Simulation summary

Task: estimate the CCSD(T)//PBE0-D3(BJ) result for the gas-phase reaction GaH2(NMe2) → GaH(NMe2) + H (remark: not checked against measurements).
Answer: bond dissociation enthalpy at 298 K 348.1 kJ/mol

Task: estimate the rev-vdW-DF2//r²SCAN+rVV10 result for the reaction H* + H* → H2(g) (recombinative desorption) at neighbouring atoms of two dimers in one row (Ge-H and Ge-H) on otherwise clean Si(001)-2×1, with its top three layers of Ge (2.36 nm² surface cell) (remark: not checked against measurements; a state with two lone dangling bonds may have a lower, spin-polarized form; includes a rearrangement after desorption).
Answer: desorption energy of the gaseous product -0.17 eV

Q: What does detailed balance with unit sticking on optB88-vdW//rev-vdW-DF2 give for SiHF3 adspecies on the Si termination of Mo5Si3(110) (remark: the same calculation in rev-vdW-DF2 missed its lab check on binding energies; some starts fell apart, so it may be short-lived)?
A: The log10 of the desorption rate constant in s⁻¹ (200 °C) is 12.4, the log10 of the desorption rate constant in s⁻¹ (300 °C) is 12.7 and the log10 of the desorption rate constant in s⁻¹ (400 °C) is 12.9.

Task: estimate the rev-vdW-DF2 result for the elementary step CHC(O)CC(C)O* + O* → CC(O)CC(C)O* + OH* on Mo(321) (remark: not checked against measurements).
Answer: reaction energy (each species adsorbed separately) 0.86 eV

Task: estimate the r²SCAN on HSE06 geometries result for a substitutional yttrium impurity at the hafnium site (Y_Hf) in baddeleyite-type hafnium oxide (charge +1, spin 1, about C1 symmetry, nucleus: O with 3 Hf at 2.09 to 2.25 Å and 1 O at 2.38 Å, 3.87 Å from the atom with the most spin) (remark: a lower, rearranged state exists; in a test radical the isotropic part was over 25% off the all-electron value).
Answer: isotropic ¹⁷O hyperfine coupling a -33.1 MHz and axial ¹⁷O hyperfine coupling b (A∥ = a + 2b) -33.8 MHz

Q: What does RPBE on rescaled r²SCAN geometries give for a free-standing 1.05 nm thick (110) film of rhodium aluminide (Pm-3m) (5 atomic planes, ordered array of 8 F adatoms per nm² on the upper surface)?
A: The density of states at the Fermi level (per atom of the conductor) is 0.377 states/(eV atom).

Q: What does a collision-limit estimate on ωB97M(2)//PBE0-D3(BJ) give for the gas-phase reaction YCl2(NH2) → YCl2 + NH2 (remark: not checked against measurements)?
A: The log10 of an upper bound on the high-pressure rate constant in s⁻¹ (200 °C) is -28.2, the log10 of an upper bound on the high-pressure rate constant in s⁻¹ (300 °C) is -20.2 and the log10 of an upper bound on the high-pressure rate constant in s⁻¹ (400 °C) is -14.6.

Task: estimate the HSE06-D3(BJ)//r²SCAN+rVV10 result for the etch step *ZrF5 + *O + HF(g) + H2O(g) → *ZrF5-F + *O-H + H2O(g) (HF splitting its H-F bond over ZrF5 and O, with H2O as the proton's relay) on fluorinated m-ZrO2(-111) with 18.0 F/nm² (1.33 nm² surface cell) (remark: not checked against measurements; the surface is metastable, as it has a lower form).
Answer: co-adsorption energy of both molecules before reaction (negative if bound) -1.73 eV

Task: estimate the optB88-vdW//r²SCAN+rVV10 result for the reaction HfCl4 → HfCl3* + Cl* at a full inhibitor layer of trimethoxy(propyl)silane (bound by Si(nPr)(OMe)3 → SiC5H13O2* + CH3O*; 1.3 per nm²) on bare C54-TiSi2(001) (1.57 nm² cell) (remark: not checked against measurements; from a constrained structure, not a true saddle; the inhibitors move aside, over an unknown barrier; the slab has a lower form).
Answer: transition-state energy (relative to the separated reactants) -2.61 eV and shift of the transition-state energy by the inhibitor (inhibited less uninhibited surface, each at its best site) 0.61 eV

Task: estimate the PBEsol on r²SCAN geometries result for Ti interstitial in a-Ta50C25N25 (atom relaxed after insertion at the largest voids, unweighted mean over sites) (remark: the same calculation in r2SCAN missed its lab check; a learned potential made the glass; a lower path may be missing; the glass settled further at some sites; single hops understate the barrier to diffusion).
Answer: barrier of the easiest single hop 2.15 eV and solution energy at the easiest hop's saddle (against bulk Ti) 0.52 eV

Task: estimate the DFT (LDA) result for a bilayer of α-In2Se3-type Ga2S3 (fourfold side down) in AbBcA CaAbC stacking (sites lettered from the bottom, anions in capitals) (remark: not checked against measurements).
Answer: valence band maximum relative to the vacuum above -6.927 eV and conduction band minimum relative to the vacuum above -6.710 eV

Q: What does ωB97M-V/C-PCM//B3LYP-D4 give for the aqueous cleavage of the Si-O bond of Si(OH)3-OCH3 (a cluster model of deposited SiO2) by HF (1 M etchant, 3 more waters treated explicitly, associative channel) (remark: this method missed its lab check)?
A: The Gibbs energy of the product complex relative to the separated reactants (25 °C) is -6.0 kJ/mol.